compound; symmetry; system; functional; remark; result
monoclinic HfO2; P21/c; interstitial Rh, in its lowest form at each charge; r2SCAN; not checked against measurements; "relaxation volume (charge -1, Fermi level at the valence band top) 10.2 Å³; relaxation volume (charge -1, Fermi level at the conduction band bottom) 9.3 Å³; slope of the formation energy with tensile biaxial strain in the (001) plane (charge -1, Fermi level at the valence band top) -220 meV/%; slope of the formation energy with tensile strain under uniaxial stress along [100] (charge -1, Fermi level at the valence band top) -84 meV/%"
beta-gallia; #12; complex formed by hafnium incorporated on the gallium sublattice and lithium incorporated on the gallium sublattice, in its lowest form at each charge; HSE06; not checked against measurements; "relaxation volume (charge -1, Fermi level at the valence band top) 10.6 Å³; relaxation volume (charge -1, Fermi level at the conduction band bottom) 3.2 Å³; slope of the formation energy with tensile biaxial strain in the (001) plane (charge -1, Fermi level at the valence band top) -148 meV/%; slope of the formation energy with tensile strain under uniaxial stress along [100] (charge -1, Fermi level at the valence band top) -40 meV/%"
α-aluminium oxide; -; complex formed by germanium incorporated on the aluminum sublattice and zinc incorporated on the aluminum sublattice, in its lowest form at each charge; r2SCAN; not checked against measurements; "relaxation volume (charge 0) 6.2 Å³; slope of the formation energy with tensile biaxial strain in the (001) plane (charge 0) -177 meV/%; slope of the formation energy with tensile strain under uniaxial stress along [100] (charge 0) -62 meV/%"
wurtzite gallium(III) nitride; -; complex formed by iron incorporated on the gallium sublattice and germanium incorporated on the gallium sublattice, in its lowest form at each charge; HSE06; not checked against measurements; "relaxation volume (charge +1, Fermi level at the valence band top) 0.1 Å³; relaxation volume (charge +1, Fermi level at the conduction band bottom) 6.2 Å³; slope of the formation energy with tensile biaxial strain in the (001) plane (charge +1, Fermi level at the valence band top) -29 meV/%; slope of the formation energy with tensile strain under uniaxial stress along [100] (charge +1, Fermi level at the valence band top, minimum over orientations) -11 meV/%; slope of the formation energy with tensile strain under uniaxial stress along [100] (charge +1, Fermi level at the valence band top, maximum over orientations) -8 meV/%"
rutile germanium oxide; #136; scandium incorporated on the germanium sublattice, in its lowest form at each charge; HSEsol; not checked against measurements; "relaxation volume (charge -1, Fermi level at the valence band top) 8.7 Å³; relaxation volume (charge -1, Fermi level at the conduction band bottom) 0.4 Å³; slope of the formation energy with tensile biaxial strain in the (001) plane (charge -1, Fermi level at the valence band top) -157 meV/%; slope of the formation energy with tensile strain under uniaxial stress along [100] (charge -1, Fermi level at the valence band top) -41 meV/%"
4H-SiC; P63mc; P on Si's site next to interstitial N, in its lowest form at each charge; r2SCAN; not checked against measurements; "relaxation volume (charge +1, Fermi level at the valence band top) 8.9 Å³; relaxation volume (charge +1, Fermi level at the conduction band bottom) 9.3 Å³; slope of the formation energy with tensile biaxial strain in the (001) plane (charge +1, Fermi level at the valence band top) -302 meV/%; slope of the formation energy with tensile strain under uniaxial stress along [100] (charge +1, Fermi level at the valence band top, minimum over orientations) -191 meV/%; slope of the formation energy with tensile strain under uniaxial stress along [100] (charge +1, Fermi level at the valence band top, maximum over orientations) -5 meV/%"